Simulation summary

We ran vdW-DF-cx on LiAlPI(11-20) surface in R3m, rhombohedral (4.2-Å-thick slab) (remark: doubtful: the cells may differ in a second way, such as a distortion that only some of them made, so their differences needn't come from the stated change) and found that its electron affinity (EA) is 2.82 eV.
We ran r2SCAN+rVV10 on Na<sub>2</sub>CoGaO<sub>4</sub>(010) surface in C2/m, monoclinic (4.4-Å-thick slab) and found that its electron affinity (EA) is 3.59 eV.
We ran PBE+D3(BJ) on an atomically thin sheet of InGaSe<sub>2</sub> in R3m, rhombohedral (1 ML) (remark: doubtful) and found that its electron affinity (EA) is 4.24 eV.
Experiment gives SrTiO3 (Pm-3m) an electron affinity of 3.9 eV. When tetragonal SrTiO<sub>3</sub>(100) surface (8.3-Å-thick slab) is calculated with HSE03, the electron affinity (EA) is 3.29 eV.